First-principles data

At the r²SCAN level, CeFe4Al8 [I4/mmm, tetragonal] shows an ε_2^inter(3 eV) of 16 and an ε_2^inter(5 eV) of 13.

At the r²SCAN level, La4Pt2O [I4/mmm, tetragonal] shows an ε_2^inter(3 eV) of 8.3 and an ε_2^inter(5 eV) of 6.7.

According to r²SCAN, Sc2MgZrC [P4/mmm, tetragonal] has an ε_2^inter(0.5 eV) of 28, an ε_2^inter(0.75 eV) of 22, an ε_2^inter(1 eV) of 19, an ε_2^inter(1.25 eV) of 18, an ε_2^inter(1.5 eV) of 17 and an ε_2^inter(2 eV) of 16.

According to r²SCAN, Nb4InB2S [P-6m2, hexagonal] has an ε_2^inter(0.5 eV) of 30, an ε_2^inter(0.75 eV) of 25, an ε_2^inter(1 eV) of 34, an ε_2^inter(1.25 eV) of 28, an ε_2^inter(1.5 eV) of 24 and an ε_2^inter(2 eV) of 19.